HSE06 gives a Sn–Mn defect pair (Sn_{Ga}–Mn_{Ga}) in wurtzite gallium(III) nitride (lowest-energy structure taken separately for each charge) (remark: a doubtful electronic state; it may have changed its form; not checked against measurements) a strain-induced shift in formation energy under -2% in-plane biaxial strain on (001), q = +1, EF = E_VBM of 350 meV.

rev-vdW-DF2 gives the band of the rock of CH3 bonded to S (2 modes per cell) at the reacting site after the step OH* + MeSO3H → O3SMe* + H2O on hydroxyl-terminated monoclinic HfO₂(-111) with 2.3 terminal and 2.3 bridged OH per nm² (slab model with a cell area of 1.3 nm²) (remark: not checked against measurements; the product may have lower forms) an out-of-plane IR intensity per cell of 16 km/mol.